Computed values

delafossite LaCuO$_{2}$, (01$\bar{1}$2) face by the study of adsorption in HSE06+D4 (starting from r2SCAN's structures) -> adsorption energy of CO by HSE06+D4 -0.38 eV
Na3VO4 [P-43n] by DFT-r2SCAN -> net moment 0.0 μB per atom
H|Ge2|F at −1.5% strain with 19×10¹² electrons per cm² by Quantum ESPRESSO (PBE, charged gate) -> Stark shift of the gap -50 meV, capacitance-equivalent thickness 1.69 nm
ZnTe, doped with 10^17.9 cm⁻³ P, grown at 700 °C with anion share 0.1 by VASP (PBEsol) -> log10 of the holes per cm³ 17.81, log10 of the compensating charge per cm³ 12.21, log10 of the solubility per cm³ 20.05, supersaturation -0.848 eV
Na2MgZnH6 [P21/c] by DFT-r2SCAN -> net moment 0.0 μB per atom
Ga knocked out of GaP at −1% strain by PBEsol Born-Oppenheimer dynamics -> displacement threshold 9.04 eV
TaPtSn [F-43m] by DFT-r2SCAN -> energy of formation -0.3 eV per atom
hexagonal GaP by r2SCAN+rVV10 -> density 4.16 g/cm³, energy above competing phases 10 meV/atom, cohesive energy 3.79 eV/atom [lab value: GaP (F-43m): cohesive energy = 163 kcal/mol (four-coordinate structure); GaP (zincblende, F-43m): density = 4.14 g/cm³ (300 K)]
Bi$_{2}$(SO$_{4}$)$_{3}$ [R$\bar{3}$, No. 148] by DFT-r2SCAN -> energy of formation -1.4 eV per atom [lab value: Bi2(SO4)3 (phase not stated): formation enthalpy = -607.1 kcal/mol (298 K)]
1:1:1 H/I/OH-terminated Si(111) surface (ε = −2%) by DFT-PBEsol -> grafting energy -0.436 eV per site
rock salt SrO by DFT (LDA) -> net moment 0.0 μB per atom
4H-SiC, doped with 10^20.1 cm⁻³ Al, grown at 1400 °C with anion share 1 by VASP (PBEsol) (remark: in holes, at the solubility limit) -> log10 of the doping limit per cm³ 19.18